Simulation summary

In2Sb2Se3Te3 (space group #8) was studied in rev-vdW-DF2, where its E_form equals -0.2 eV/atom.
Hf2ZrGeO8 (space group #10) (-1.5% biaxial strain in the (001) plane) was studied in DFT-PBEsol, where its cell volume per atom equals 12 Å^3/atom.
ZrMoCS (space group #186) (P3m1 order with 100% unlike pairs) was studied in PET-MAD-S 1.6 (machine-learned potential), where its energy per atom referenced to the P-6m2-ordered phase with 100% unlike pairs equals -11.62 meV per atom.
TiPtS4 (space group #10) was studied in DFT-PBE (remark: doubtful: the gap is so narrow that the bands may be inverted), where its hole effective mass (harmonic mean over directions) equals 0.431 m_e.
PdIr2Si3 (space group #99) was studied in DFT (LDA), where its cell volume per atom equals 14 Å^3/atom.
Within LAK, Ti (space group #225) is found to have a mean density of states in a window of roughly ±0.2 eV centred on E_F of 1.495 states/eV per atom, an average electron speed at the Fermi level of 3.314 10⁵ m/s, a Voigt–Reuss–Hill shear modulus of 43.22 GPa, a VRH-averaged elastic modulus E of 114.4 GPa, an elastic stiffness c11 of 133.8 GPa and an elastic stiffness c12 of 95.09 GPa. When Ti (P63/mmc) is measured, the shear modulus is 43 GPa (approximate) and the Young's modulus is 110 GPa (approximate).
Within DFT-PBEsol, Cu2AuIn (space group #216) is found to have a D_calc of 11.89 g/cm³, a nearest-neighbor distance averaged over all atoms of 2.710 Å, a lattice constant a of 6.258 Å and a mean bond length between the In site and its 8 nearest neighbours of 2.710 Å.
Within DFT-PBE, In2Te5 (space group #87) is found to have a min. optical phonon freq. at Γ (imag. as negative) of 41.11 1/cm, an average high-frequency dielectric constant of 12.96 and a static refractive index n(0) averaged over directions of 3.600.
Within DFT-PBE, CsLaS2 (space group #166) (+1% biaxial strain in the (0001) plane) is found to have a cell volume per atom of 34 Å^3/atom.
InGaPSb (space group #156) was studied in RPBE, where its E_form equals -0.1 eV/atom.
Si2GeSn (space group #51) (+1.6% uniaxial strain along [100]) was studied in DFT-PBE, where its cell volume per atom equals 25 Å^3/atom.
Within DFT-PBEsol, Ca4GeN4 (space group P21/c) (-3% biaxial strain in the (010) plane) is found to have a hole effective mass (harmonic mean over directions) of 1.237 m_e, an energy relative to the unstrained structure of 17.73 meV per atom and a direction-averaged in-plane stress σ_ip (positive for tension) of -6.544 GPa.
Ru2CuAl6 (space group #12) was studied in optB88-vdW, where its mean density of states in a window of roughly ±0.2 eV centred on E_F equals 0.212 states/eV per atom.
Co5CuSn2 (space group #25) was studied in DFT (LDA), where its mean density of states in a window of roughly ±0.2 eV centred on E_F equals 1.481 states/eV per atom, its spin polarisation in the vicinity of the Fermi level equals -62.34 % and its largest single-site spin moment (m_max) equals 1.043 Bohr magnetons.
Ag6GaSb (space group #25) was studied in PET-OMAD-S (machine-learned potential), where its min. optical phonon freq. at Γ (imag. as negative) equals 56.87 1/cm.
Ni4FeRu3 (space group #166) (at 2.5 GPa) was studied in DFT-PBEsol, where its net spin moment equals 0.6 μB/atom.